Simulation summary

Formula  Case  Method  Remark  Result
a-C46N30Si24 (mass density 2.791 g cm⁻³)  -  r2SCAN+rVV10  a learned potential made the glass; this method failed its lab check; its conductivities tend to be low  Allen-Feldman thermal conductivity (100 K) 0.468 W/(m K); Allen-Feldman thermal conductivity (150 K) 0.797 W/(m K); Allen-Feldman thermal conductivity (200 K) 1.07 W/(m K); Allen-Feldman thermal conductivity (250 K) 1.28 W/(m K); Allen-Feldman thermal conductivity (400 K) 1.68 W/(m K); Allen-Feldman thermal conductivity (500 K) 1.82 W/(m K)
a-Hf12.5Al25O62.5  interstitial C (C_i), mean of the individual site values  hybrid DFT (HSE06)  this method missed its lab check; a learned potential made the glass  vertical level above valence band (charge -1 to 0) 1.76 eV; vertical level below conduction band (charge -1 to 0) 3.97 eV; vertical level above valence band (charge -1 to -2) 5.21 eV; vertical level below conduction band (charge -1 to -2) 0.52 eV; vertical level above valence band (charge -2 to -1) 2.08 eV; vertical level below conduction band (charge -2 to -1) 3.65 eV
amorphous Si82Al18 oxynitride with 23% N  -  r2SCAN+rVV10  a learned potential made the glass  Cahill-Pohl minimum thermal conductivity at 300 K 1.2 W/(m K); Cahill-Pohl minimum thermal conductivity at high temperature 1.5 W/(m K); longitudinal speed of sound 7.05 km/s; transverse speed of sound 4.16 km/s
amorphous Si82Al18 oxynitride with 68% N  -  DFT (r2SCAN)  a learned potential made the glass  static dielectric constant 7.701
amorphous 64.4HfO2–13La2O3–12.4SrO–10.2SiO2 (mol%)  -  r2SCAN+rVV10  a learned potential made the glass; this method failed its lab check; its conductivities tend to be low  Allen-Feldman thermal conductivity (100 K) 0.383 W/(m K); Allen-Feldman thermal conductivity (150 K) 0.508 W/(m K); Allen-Feldman thermal conductivity (200 K) 0.599 W/(m K); Allen-Feldman thermal conductivity (250 K) 0.664 W/(m K); Allen-Feldman thermal conductivity (400 K) 0.765 W/(m K); Allen-Feldman thermal conductivity (500 K) 0.796 W/(m K)
amorphous 57In2O3–43Ga2O3 (mol%)  -  r2SCAN+rVV10  a learned potential made the glass; this method failed its lab check; its conductivities tend to be low  Allen-Feldman thermal conductivity (600 K) 0.902 W/(m K)
a-Al0.51Hf0.49O1.184N0.374  -  DFT (r2SCAN)  a learned potential made the glass  static dielectric constant 15.222
amorphous HfSiO4  -  r2SCAN+rVV10  a learned potential made the glass  harmonic heat capacity (500 K) 0.462 J/(g K); harmonic heat capacity (600 K) 0.485 J/(g K)
a-As22Ga20Se36S22  -  r2SCAN+rVV10  a learned potential made the glass; this method failed its lab check; its conductivities tend to be low  Allen-Feldman thermal conductivity (100 K) 0.165 W/(m K); Allen-Feldman thermal conductivity (150 K) 0.178 W/(m K); Allen-Feldman thermal conductivity (200 K) 0.184 W/(m K); Allen-Feldman thermal conductivity (250 K) 0.187 W/(m K); Allen-Feldman thermal conductivity (400 K) 0.191 W/(m K); Allen-Feldman thermal conductivity (500 K) 0.191 W/(m K)
amorphous 61.3Al2O3–29ZrO2–9.7SiO2 (mol%)  -  r2SCAN+rVV10  a learned potential made the glass  harmonic heat capacity (500 K) 0.849 J/(g K); harmonic heat capacity (600 K) 0.892 J/(g K)
a-C53H47 (mass density 1.947 g cm⁻³)  -  r2SCAN+rVV10  a learned potential made the glass; the glass is under strong stress; this method failed its lab check; its conductivities tend to be low  Allen-Feldman thermal conductivity at 300 K 1.09 W/(m K); thermal diffusivity at 300 K 0.565 mm²/s
a-Hf0.58Sr0.42O0.874N0.471  -  r2SCAN+rVV10  a learned potential made the glass; this method failed its lab check; its conductivities tend to be low  Allen-Feldman thermal conductivity (600 K) 0.746 W/(m K)